{"compound": "LaYNiCu", "space_group": "F-43m, no. 216", "system": "(110)-oriented surface, 9.8 Å slab", "method": "MS1", "remark": "doubtful: it includes the strain energy of another functional's geometry", "E_surf [J m⁻²]": 0.80}
{"compound": "In2SnO5", "space_group": "Cmcm, no. 63", "system": "(001)-oriented surface, 5.2 Å slab", "method": "r2SCAN+rVV10", "E_surf [J m⁻²]": 1.57}